Simulation summary

Compound	Space group	Functional	Result	observed
InAlNSb	No. 160	PET-MAD-S 1.6 (machine-learned potential)	mean atomic volume 21.5 Å³/atom	-
NiIn3	No. 71	MACE-MPA-0 (machine-learned potential)	mean atomic volume 21.7 Å³/atom	-
RuBC	No. 186	DFT-PBE	density of states N(E) averaged over approximately EF ± 0.2 eV 0.584 states/eV per atom	-
cubic SrTiO3	No. 221	GW (G0W0 from PBE)	calculated E_gap 3.19 eV	band gap = 3.2 eV (bulk)